Computed values

Formula & Space group & System & Method & Remark & Result \\
\hline
Cl$_{3}$CuFr & C2/c & - & N12 & - & largest spin moment on one atom 0.465 μB \\
CdO$_{3}$Zn$_{2}$(100) surface & I$\bar{4}$m2 & 8.3 Å thick & WC & doubtful: it includes the strain energy of another functional's geometry & surface energy 1.15 J/m² \\
CaPt$_{2}$Y(110) surface & P4/mmm & 4.9 Å thick & r²SCAN & - & work function 2.87 eV \\
Ag$_{6}$Al & C2/m & - & EAM (force field) & - & volume 17.0 Å³ per atom \\
GaLa$_{2}$Te & Cmcm & Cd$_{\mathrm{Ga}}$, substituted fraction x = 1/8 & HSE & - & density of states within about 0.4 eV of the Fermi level 0.587 states/eV per atom \\
AgS$_{2}$ & Fmmm & two-dimensional structure, 3-layer stack & r2SCAN+D3(BJ) & - & density of states within about 0.2 eV of the Fermi level 0.108 states/eV per atom \\
Al$_{3}$CuSi$_{2}$Y$_{3}$ & P$\bar{6}$2m & - & GGA-PBEsol & without LO-TO splitting & highest zone-center phonon frequency 311 cm⁻¹ \\
Cu$_{13}$Pd$_{3}$ & Amm2 & V$_{\mathrm{Pd}}^{0}$ (next to 11 Cu and 1 Pd), supercell size: 32 atoms, chemical potential limit: Pd-rich & PET-OMAD-S (machine-learned potential) & - & formation energy 1.69 eV \\